{"compound": "Al5Sc4Y", "space_group": "P4/mmm", "system": "neutral yttrium vacancy (VY), Y-rich limit", "method": "DFT-r2SCAN", "unrelaxed E_form [eV]": 2.08}
{"compound": "double perovskite Ba2MgMoO6", "system": "potassium-on-barium substitution (KBa), growth conditions giving the lowest defect formation energy", "method": "r2SCAN with HSE06 band edges", "defect formation energy with EF halfway between the VBM and CBM [eV]": 0.93}
{"compound": "Fe2ZnZr2", "space_group": "Immm", "method": "r2SCAN + spin-orbit coupling", "magnetocrystalline anisotropy energy per unit volume [MJ/m³]": 0.12, "magnetocrystalline anisotropy energy [meV per magnetic atom]": 0.032}
{"compound": "N14P8Sr", "space_group": "Cmcm", "system": "CB electrons", "method": "r2SCAN + spin-orbit coupling", "Seebeck coefficient at 300 K and a carrier concentration of 1e+18 cm⁻³ [uV/K]": -505, "Seebeck coefficient at 300 K and a carrier concentration of 1e+19 cm⁻³ [uV/K]": -308, "Seebeck coefficient at 300 K and a carrier concentration of 1e+20 cm⁻³ [uV/K]": -127, "Seebeck coefficient at 300 K and a carrier concentration of 1e+21 cm⁻³ [uV/K]": -35}
{"compound": "Ba2PtGaO6", "space_group": "R-3m", "method": "DFT-HSE06", "calculated band-gap energy [eV]": 0.71}
{"compound": "AgGeLa3S7", "space_group": "P63", "system": "CB electrons", "method": "HSE06 + spin-orbit coupling", "Seebeck coefficient at 300 K and a carrier concentration of 1e+21 cm⁻³ [uV/K]": -30}
{"compound": "CoTiTe2", "space_group": "Cmce", "method": "r2SCAN + spin-orbit coupling", "magnetocrystalline anisotropy energy per unit volume [MJ/m³]": 1.37, "magnetocrystalline anisotropy energy [meV per magnetic atom]": 0.78}
{"compound": "Tl2CdGeTe4", "space_group": "I-42m", "method": "r2SCAN+rVV10", "rms vibrational amplitude of tellurium in the c direction at 298 K [Å]": 0.133, "u_rms of Te perpendicular to c at 298 K [Å]": 0.133}
{"compound": "CrMn3V", "space_group": "Cmcm", "method": "r2SCAN + spin-orbit coupling", "magnetocrystalline anisotropy energy per unit volume [MJ/m³]": 0.11, "magnetocrystalline anisotropy energy [meV per magnetic atom]": 0.0094}
{"compound": "Ca2IrNi3Sb4", "space_group": "P-4m2", "method": "DFT-r2SCAN", "Ir NQCC (absolute value) [MHz]": 159, "Ir NQR frequency ν_NQR (highest line) [MHz]": 79.3}
{"compound": "orthorhombic vanadium pentoxide", "space_group": "Pmmn", "system": "titanium-on-vanadium substitution (Ti_{V})", "method": "r2SCAN+rVV10 with HSE06 band edges", "unpaired electron number in the q = +1 state": 0.00}
{"compound": "β-gallium oxide", "space_group": "C2/m", "system": "tin–vacancy complex (SnGa–VO)", "method": "DFT-HSE06", "association energy for n-type limit, EF = Ec (energy released on pairing) [eV]": 0.47, "association energy for neutral defects (energy released on pairing) [eV]": 0.47}
{"compound": "InIr4MgSc2", "space_group": "P4/mmm", "method": "DFT-r2SCAN", "EFG Vzz (Ir) [×10²¹ V/m²]": 1.77, "iridium electric field gradient (EFG) asymmetry parameter": 0.35, "Ir NQCC (absolute value) [MHz]": 34.9, "Ir NQR frequency ν_NQR (highest line) [MHz]": 17.8}
{"compound": "Fe2PSiZr", "space_group": "I4mm", "method": "DFT-r2SCAN", "average spin moment per Fe atom including induced moments [μ_B]": 0.75}
{"compound": "Nb2Ir2GaSb", "space_group": "I-42d", "method": "DFT-r2SCAN", "EFG Vzz (Ir) [×10²¹ V/m²]": -10.6, "iridium electric field gradient (EFG) asymmetry parameter": 0.90}
{"compound": "Ag2BaMgO8V2", "space_group": "P-3", "system": "fluorine-on-oxygen substitution (F_{O}), Wyckoff position 2d (1/3, 2/3, 0.98)", "method": "DD-RSH-CAM", "trap depth Ec − Et (+/0) [eV]": 2.87}